AlOs in Pm3̄m, #221, interstitial C diffusion, in 1 bar CH₄ + 1 bar H₂, dilute limit assumed, compound phases excluded / PBEsol + harmonic transition-state theory on rescaled r²SCAN geometries and vibrations (remark: not checked against measurements) / base-10 logarithm of the permeability in atoms per meter per second at 100 °C -29.9 / base-10 logarithm of the permeability in atoms per meter per second at 400 °C -4.2 / base-10 logarithm of the permeability in atoms per meter per second at 800 °C 8.0
tantalum mononitride (TaN) in P6̄m2, #187, interstitial He diffusion, in a 1 bar helium atmosphere, along [001] where transport is fastest, solute assumed to remain dilute and form no compounds / r²SCAN + harmonic transition-state theory (remark: not checked against measurements) / base-10 logarithm of the permeability in atoms per meter per second at 100 °C -68.8 / base-10 logarithm of the permeability in atoms per meter per second at 400 °C -31.0 / base-10 logarithm of the permeability in atoms per meter per second at 800 °C -13.5
niobium trialuminide (NbAl₃) in I4/mmm, #139, interstitial F diffusion, direction of highest diffusivity, in the (001) plane, exposed to F₂ at 1 bar, treated as a dilute solid solution with no compound precipitation / RPBE + harmonic transition-state theory on rescaled r²SCAN geometries and vibrations (remark: not checked against measurements; a lower path may have been missed; the barrier differs much at the rougher settings that chose the path; beyond the dilute limit, so only a formal value) / base-10 logarithm of the permeability in atoms per meter per second at 100 °C 16.3
scandium trialuminide (Al₃Sc) in Pm3̄m, #221, interstitial Ar diffusion, at rest Ar takes a site of Al and pushes that atom out, under 1 bar of Ar, as if the solution stayed dilute and no compound formed / RPBE + harmonic transition-state theory on rescaled r²SCAN geometries and vibrations (remark: not checked against measurements; the small cell strains the interstitial, raising its energy) / base-10 logarithm of the permeability in atoms per meter per second at 100 °C -115.2 / base-10 logarithm of the permeability in atoms per meter per second at 400 °C -56.8 / base-10 logarithm of the permeability in atoms per meter per second at 800 °C -29.7